Calculated properties

Q: What does HSE give for TlHg2PdF8 (No. 2)?
A: The calculated band gap is 2.28 eV.

Task: estimate the r²SCAN result for MgPd4Sn (No. 12).
Answer: electrons per atom (filled shells, Pd 4d) 9.5, band centre from the Fermi level (filled shells, Pd 4d) -2.82 eV, electrons per atom (filled shells, Sn 5s) 1.4, band centre from the Fermi level (filled shells, Sn 5s) -8.19 eV, electrons per atom (filled shells, Sn 5p) 2.7 and band centre from the Fermi level (filled shells, Sn 5p) -4.02 eV

Task: estimate the r²SCAN result for La8CoNiPt2 (No. 10).
Answer: nearest neighbours (La–Co) 2.74 Å, nearest neighbours (La–Ni) 2.85 Å and nearest neighbours (La–Pt) 2.87 Å

Q: What does r2SCAN+rVV10 give for Sn2SeS3 (No. 8)?
A: The field gradient Vzz (Se) is -5.36 ×10²¹ V/m² and the field gradient's asymmetry (Se) is 0.41.

Task: estimate the GW (G0W0@r2SCAN) result for CaAl2Te4 (No. 125).
Answer: calculated least direct gap 2.59 eV, quasiparticle weight at valence top 0.78, quasiparticle weight at conduction bottom 0.79, calculated band gap with spin-orbit coupling 2.39 eV and calculated least direct gap with spin-orbit coupling 2.39 eV

Task: estimate the r²SCAN result for K4CaSi3O9 (Ama2).
Answer: electrons per atom (filled shells, K 3p) 6.0, band centre from the valence band top (filled shells, K 3p) -11.80 eV, electrons per atom (filled shells, Si 3p) 0.9, band centre from the valence band top (filled shells, Si 3p) -3.96 eV, electrons per atom (filled shells, O 2p) 5.2 and band centre from the valence band top (filled shells, O 2p) -2.15 eV

Q: What does r²SCAN give for Y3NiAl5 (No. 189)?
A: The wavelength (dip in reflectance) is 470 nm and the reflectance (dip in reflectance) is 47 %.

Task: estimate the r2SCAN+U result for Ca2MnInO5 (No. 4).
Answer: calculated least direct gap slope with log volume -0.74 eV, log moment slope with log volume -0.01 and hydrostatic bulk modulus 89.2 GPa

Task: estimate the r²SCAN result for MgRhGa (No. 187).
Answer: absorption of a small sphere in water (400 to 700 nm) 15 μm²/μm³ and absorption of a small sphere in water (700 to 1350 nm) 4.5 μm²/μm³

Task: estimate the r²SCAN result for SrIr2Al10 (No. 63).
Answer: unscreened plasma energy of free electrons 2.61 eV, least unscreened plasma energy over polarisations 2.47 eV, lowest plasmon 16.69 eV, sunlight absorbed by an opaque piece 41 %, daylight through a 10 nm film 12 % and width of hyperbolic range 0.00 eV

Task: estimate the r2SCAN+rVV10 result for LaSnBi3 (No. 57).
Answer: mean Bader charge (La) 1.43 e, mean Bader charge (Sn) 0.10 e and mean Bader charge (Bi) -0.51 e

Task: estimate the r²SCAN result for CsKSnO3 (No. 15).
Answer: energy above hull 0.0 meV/atom, cohesive energy 4.00 eV/atom, density 4.80 g/cm³ and formation energy with spin-orbit coupling -1.778 eV/atom

Task: estimate the r²SCAN result for TiPtCu2 (P21/m).
Answer: elastic constant (C46) -6.1 GPa

Task: estimate the HSE result for C30H26Co3O16 (No. 2).
Answer: calculated band gap 2.94 eV

Task: estimate the r2SCAN+rVV10 result for the 121Sb Mössbauer spectrum of Ba2Sn2Sb2As (C2/m).
Answer: isomer shift against InSb (Sb) -0.32 mm/s, quadrupole coupling (Sb) 9.38 mm/s, field gradient Vzz (Sb) -21.4 ×10²¹ V/m² and field gradient's asymmetry (Sb) 0.35

Q: What does HSE give for Ba2CmWO6 (C2/m)?
A: The sizes of the largest moments within atomic spheres (Cm) is 6.34 μB and the sizes of the largest moments within atomic spheres (W) is 0.41 μB.

Q: What does r2SCAN+rVV10 give for La4P2SeBr (No. 10)?
A: The absorption of a small sphere in water (400 to 700 nm) is 12 μm²/μm³ and the absorption of a small sphere in water (700 to 1350 nm) is 26 μm²/μm³.

Q: What does r2SCAN+rVV10 give for AgPtCl6 (No. 15)?
A: The states at the Fermi level per eV per atom of its element (Ag 4d) is 0.54, the states at the Fermi level per eV per atom of its element (Pt 5d) is 0.064 and the states at the Fermi level per eV per atom of its element (Cl 3p) is 0.18.

Task: estimate the r²SCAN result for LaMg3Rh8 (R3m).
Answer: interband ε2 (0.5 eV) 77, interband ε2 (0.75 eV) 64, interband ε2 (1 eV) 61, interband ε2 (1.25 eV) 54, interband ε2 (1.5 eV) 44 and interband ε2 (2 eV) 20

Task: estimate the r²SCAN result for Sc4SbPTe2 (No. 10).
Answer: field gradient Vzz (Sb) -0.34 ×10²¹ V/m², field gradient's asymmetry (Sb) 0.52, quadrupole coupling size (Sb) 4.46 MHz, highest NQR line (Sb) 1.28 MHz, field gradient Vzz (P) -0.44 ×10²¹ V/m² and field gradient's asymmetry (P) 0.32

Q: What does r2SCAN+rVV10 give for C3H5N9O3 (No. 4)?
A: The mean Bader charge (C) is 0.99 e, the mean Bader charge (H) is 0.43 e, the mean Bader charge (O) is -0.72 e and the mean Bader charge (N) is -0.32 e.

Task: estimate the r²SCAN result for trirutile CuTa2O6.
Answer: states at the Fermi level 0.11 per eV per atom

Task: estimate the r2SCAN+rVV10 result for C28H32N6 (No. 2).
Answer: elastic constant (C24) -2.4 GPa, elastic constant (C25) 2.3 GPa, elastic constant (C26) 0.1 GPa, elastic constant (C34) 2.1 GPa, elastic constant (C35) -2.8 GPa and elastic constant (C36) -1.1 GPa

Task: estimate the r²SCAN result for La5Sn3 (No. 193).
Answer: states at Fermi level with spin-orbit coupling 0.57 per eV per atom

Q: What does HSE give for LaReCdH6 (No. 216)?
A: The calculated band gap is 2.65 eV.

Q: What does r²SCAN give for La4Cu3In (No. 25)?
A: The electrons per atom (filled shells, La 5d) is 2.3, the band centre from the Fermi level (filled shells, La 5d) is -1.48 eV, the electrons per atom (filled shells, La 4f) is 0.1, the band centre from the Fermi level (filled shells, La 4f) is -1.36 eV, the electrons per atom (filled shells, Cu 3d) is 9.7 and the band centre from the Fermi level (filled shells, Cu 3d) is -3.18 eV.

Task: estimate the r²SCAN result for SrPbU2O8 (No. 166).
Answer: volume 13.9 Å³ per atom

Task: estimate the r²SCAN result for Sc2NbRu3 (No. 65).
Answer: absorption of a small sphere in water (400 to 700 nm) 9.4 μm²/μm³ and absorption of a small sphere in water (700 to 1350 nm) 4.6 μm²/μm³

Q: What does r2SCAN+rVV10 give for Y2MnCo (No. 160)?
A: The field gradient Vzz (Mn) is 1.52 ×10²¹ V/m², the field gradient's asymmetry (Mn) is 0.00, the quadrupole coupling size (Mn) is 12.2 MHz, the highest NQR line (Mn) is 3.65 MHz, the field gradient Vzz (Co) is -2.38 ×10²¹ V/m² and the field gradient's asymmetry (Co) is 0.00.

Q: What does r2SCAN+U give for InVF6 (No. 148)?
A: The field gradient Vzz (In) is -0.92 ×10²¹ V/m², the field gradient's asymmetry (In) is 0.00, the quadrupole coupling size (In) is 17.2 MHz, the highest NQR line (In) is 2.86 MHz, the field gradient Vzz (V) is 8.19 ×10²¹ V/m² and the field gradient's asymmetry (V) is 0.00.

Task: estimate the r²SCAN result for Cs2HfMo3O12 (No. 15).
Answer: hydrostatic bulk modulus 21.0 GPa

Q: What does r2SCAN+rVV10 give for K3US4 (P2/c)?
A: The electrons per atom (filled shells, K 3p) is 6.0, the band centre from the valence band top (filled shells, K 3p) is -12.99 eV, the electrons per atom (filled shells, U 6d) is 2.6, the electrons per atom (filled shells, U 5f) is 2.8, the band centre from the valence band top (filled shells, U 5f) is -0.82 eV and the electrons per atom (filled shells, S 3p) is 4.7.